(110)-oriented ordered In₀.₅Al₀.₅As₀.₅Sb₀.₅ surface (Pmn2₁, orthorhombic), 3.7-Å-thick slab by SCAN+rVV10 -> VBM depth below vacuum 5.40 eV
(110)-oriented NaCuC₂ surface (P4/mmm, tetragonal), 7.9-Å-thick slab by hybrid DFT (HSE06) -> VBM depth below vacuum 5.95 eV
(112̄0)-oriented AlBN₂ surface (R3m, rhombohedral), 8.5-Å-thick slab by vdW-DF-cx -> VBM depth below vacuum 5.08 eV
B4CO4 (I-4), (110) surface, 4.0 Å film by DFT (PBEsol) -> VBM depth below vacuum 7.51 eV
In5N2P3 (Cm), (010) surface, 5.8 Å film by HISS -> VBM depth below vacuum 5.95 eV
(112̄0)-oriented MgPb₄S₂Se₃ surface (R3m, rhombohedral), 6.2-Å-thick slab by DFT-LDA (remark: doubtful: the cells may differ in a second way, such as a distortion that only some of them made, so their differences needn't come from the stated change) -> VBM depth below vacuum 4.90 eV
(112̄0)-oriented lutetium scandium oxide surface (P6₃/mmc, hexagonal), 7.0-Å-thick slab by hybrid DFT (HSE06) -> VBM depth below vacuum 5.77 eV
(112̄0)-oriented LiRaFeF₆ surface (P312, trigonal), 10.6-Å-thick slab by DFT (PBEsol) -> VBM depth below vacuum 6.83 eV
(110)-oriented lead hexafluorozirconate surface (Cmme, orthorhombic), 15.6-Å-thick slab by DFT (PBEsol) -> VBM depth below vacuum 8.42 eV
Sr5N2Se2 (C2/m), (110) surface, 9.2 Å film by DFT-LDA -> VBM depth below vacuum 3.85 eV
strontium nitride fluoride, (001)-oriented film, thickness of about 13 Å, with substitution of the outermost F by Cl by hybrid DFT (HSE06) -> VBM depth below vacuum 3.64 eV
ordered Hf₀.₇₅Ti₀.₂₅SSe (Pm, monoclinic), free-standing 2D crystal, 2 ML by DFT-LDA -> VBM depth below vacuum 5.84 eV